First-principles data

At the r²SCAN+rVV10 level, tantalum silicon titanium oxide glass (Si/(Ta+Si+Ti) = 0.2, Ti/(Ta+Si+Ti) = 0.1) (remark: a learned potential made the glass) shows a dens. of 6.088 g/cc, an E of 88.116 GPa, an average cation coordination of 5.217, an average distance between bonded atoms of 1.890 Å and a formation energy E_f of -3.026 eV per atom.
According to r²SCAN+rVV10, Ge–Si–Sb–Se glass (27 at.% Ge, 22 at.% Si, 12 at.% Sb and 39 at.% Se) (remark: a learned potential made the glass) has a mass density ρm of 4.38 g/cc.